Simulation summary

Rb₃AgBr₂ (I4/mmm)
functional: MACE-MPA-0 (machine-learned potential)
formation enthalpy: -1.19 eV/atom